Crystal	System	Method	Remark	Result
antipolar Pbca phase of HfO2	lattice-matched to the polar phase's (111) plane under +2% biaxial strain, in its own preferred orientation by energy	HSE06 on r²SCAN+rVV10 geometries	not checked against measurements	energy relative to the polar Pca21 film -3.1 meV per formula unit
θ-CuGa2	(100) single crystal, transport along [010], fully diffuse surface scattering (p = 0)	r²SCAN + a Boltzmann size-effect model	not checked against measurements; its bulk resistivity comes from a calculation that missed its lab check	thin-film resistivity at 295 K (5 nm thick) 13.1 μΩ cm; thin-film resistivity at 295 K (10 nm thick) 9.79 μΩ cm; thin-film resistivity at 295 K (20 nm thick) 8.04 μΩ cm
amorphous InGaZnO4 with a low mass density of 5.24 g cm⁻³	O atom (neighbours Ga at 1.89 Å (which has 4 O), Ga at 1.91 Å (5 O), Zn at 2.04 Å (4 O), In at 2.42 Å (5 O)), non-defective cell, melt-quench realization 2	r²SCAN	not checked against measurements; a learned potential made the glass	initial-state O 1s binding-energy shift (relative to its element's mean in the defect-free film) 0.70 eV
the reaction MoO2(NH3)Cl2* → MoO2(NH2)Cl2* + H* on Mo/N-terminated β-Mo2N(001)	-	rev-vdW-DF2	this method puts whole depositions too far uphill	reaction energy (each species adsorbed separately) 0.31 eV